{"compound": "cubic CaCu7O12", "space_group": "Im-3", "system": "neutral vacancy on the copper sublattice (6-fold site), 40-atom host supercell, chemical potentials taken from the elemental phases", "method": "PET-OMAD-S (machine-learned potential)", "energy of formation [eV]": 4.18}
{"compound": "monoclinic MgSn2ZnO4", "space_group": "Pm", "system": "neutral magnesium on the tin site (site 1 of 2), 32-atom host supercell, chemical potentials taken from the elemental phases", "method": "PBEsol+D3", "remark": "doubtful: it includes the strain energy of another functional's geometry", "energy of formation [eV]": -2.08}